| Formula | Space group | Case | Theory | Remark | Frequency of resonant phonon scattering [THz] |
|---|---|---|---|---|---|
| 4H-silicon carbide | P6<sub>3</sub>mc, no. 186 | Pt<sub>Si</sub>, 4H polytype, hexagonal (h) Si site, charge +2 | PBEsol (partly with r2SCAN force constants) + T-matrix | not checked against measurements; the defect's scattering is probably a little low; a weak resonance can come from the cell's size; from a small supercell, whose images affect the defect strongly | 3.1 |
| zinc-blende BP | F-43m | Mg on B's site, charge -1 | PBEsol (partly with r2SCAN force constants) + T-matrix | not checked against measurements | 3.8 |
| cubic BAs | F-43m | interstitial Cu, charge +1 | r2SCAN + T-matrix | not checked against measurements | 3.1 |
| cubic carbon | Fd-3m, no. 227 | B<sub>i</sub>, charge +1 | r2SCAN + T-matrix | not checked against measurements | 8.0 |
| indium arsenide | - | H<sub>As</sub>, charge +2, H relaxed off the site, like an interstitial beside a vacancy | PBEsol (partly with r2SCAN force constants) + T-matrix | not checked against measurements; the defect's scattering is probably a little low; a weak resonance can come from the cell's size; the host's gap nearly or wholly closes in this functional | 2.2 |
| zinc-blende AlP | F-43m | C on P's site, charge -1 | HSE06 (partly with r2SCAN force constants) + T-matrix | not checked against measurements; the defect's scattering is probably a little low; a weak resonance can come from the cell's size | 6.5 |
| aluminum nitride | - | Mg<sub>i</sub>, charge +2 | HSE06 (partly with r2SCAN force constants) + T-matrix | not checked against measurements; the defect's scattering is probably a little low; a weak resonance can come from the cell's size | 5.9 |
| beta-silicon nitride | - | O<sub>i</sub>, neutral | PBEsol (partly with r2SCAN force constants) + T-matrix | not checked against measurements; this method makes the pure crystal's conductivity far too high | 5.0 |
| cubic boron nitride | F-43m, no. 216 | Sn<sub>B</sub>, charge +1 | PBEsol (partly with r2SCAN force constants) + T-matrix | not checked against measurements; the defect's scattering is probably a little low; a weak resonance can come from the cell's size; from a small supercell, whose images affect the defect strongly | 5.3 |
| gallium phosphide | - | F<sub>i</sub>, charge -1 | r2SCAN + T-matrix | not checked against measurements; the defect's scattering is probably a little low; a weak resonance can come from the cell's size | 2.2 |
| AlSb | F-43m | C on Sb's site, charge -1 | HSE06 (partly with r2SCAN force constants) + T-matrix | not checked against measurements; the defect's scattering is probably a little low; a weak resonance can come from the cell's size | 3.3 |
| indium phosphide | - | Sb<sub>P</sub>, neutral | HSE06 (partly with r2SCAN force constants) + T-matrix | not checked against measurements | 1.6 |
| α-alumina | - | Cu<sub>Al</sub>, charge -2, Cu relaxed off the site | HSE06 (partly with r2SCAN force constants) + T-matrix | not checked against measurements; the defect's scattering is probably a little low; a weak resonance can come from the cell's size | 2.7 |
| MgO | Fm-3m | Zr on Mg's site, charge +2 | HSE06 (partly with r2SCAN force constants) + T-matrix | not checked against measurements; the defect's scattering is probably a little low; a weak resonance can come from the cell's size | 5.1 |
| silicon | - | Mg<sub>Si</sub>, charge -2 | r2SCAN + T-matrix | not checked against measurements | 3.1 |
| zinc-blende GeSi | F-43m, no. 216 | In<sub>Si</sub>, ordered model, charge -1 | PBEsol (partly with r2SCAN force constants) + T-matrix | not checked against measurements; the real, disordered material conducts heat much less well | 1.8 |
| rhombohedral indium gallium zinc oxide | R3m, no. 160 | vacancy on the O sublattice, ordered model, (1 Ga + 3 In)-coordinated O site, charge +2 | HSE06 (partly with r2SCAN force constants) + T-matrix | not checked against measurements; the defect's scattering is probably a little low; a weak resonance can come from the cell's size; the real, disordered material conducts heat much less well; a lower structure may have been missed; this charge state may not be the stable one | 2.4 |
| gallium nitride | - | F<sub>N</sub>, charge +2 | PBEsol (partly with r2SCAN force constants) + T-matrix | not checked against measurements; the defect's scattering is probably a little low; a weak resonance can come from the cell's size | 3.1 |
| gallium arsenide | - | Si<sub>Ga</sub>, charge +1 | HSE06 (partly with r2SCAN force constants) + T-matrix | not checked against measurements; the defect's scattering is probably a little low; a weak resonance can come from the cell's size | 3.6 |